Calculated properties

crystal & system & functional & remark & mean energy of the second-lowest majority-spin Ce f level in the conduction band (above the valence band edge) [eV] & bottom of the second-lowest majority-spin Ce f level in the conduction band (above the valence band edge) [eV] & top of the second-lowest majority-spin Ce f level in the conduction band (above the valence band edge) [eV] & filling of the second-lowest majority-spin Ce f level in the conduction band [%] & share on Ce of the second-lowest majority-spin Ce f level in the conduction band [%] \\
\hline
InGaZnO4 (R3m) with Ce on 25% of the Ga sites (3.1×10²¹ cm⁻³) & crystal with Ga and Zn in separate layers, periodic array of neutral dopants, at the undoped r2SCAN lattice, no spin-orbit coupling & DFT-r2SCAN & not checked against measurements; its carriers are neither clearly free nor bound & 3.65 & 3.00 & 4.33 & 0.0 & 92 \\